{"compound": "Rh(acac) adsorbed on Rh(111) precovered with 2.5 I per nm²", "system": "1.57 nm² cell, acac: acetylacetonate", "method": "rev-vdW-DF2", "remark": "this method missed its lab check on clean surfaces", "formation energy (against Rh(s), CH4(g), H2O(g) and H2(g)) [eV]": 5.34}
{"compound": "interstitial molecular N2 in amorphous indium gallium oxide (In:Ga = 1:5)", "system": "void-adjacent site where it sits as molecular N2 in charge state 0, neither N bonded to a metal, E_F at the CBM, relative to N2 gas", "method": "DD-PBE0", "remark": "a learned potential made the glass; not checked against measurements; without dispersion; one site in one model", "formation energy (charge 0) [eV]": 1.20}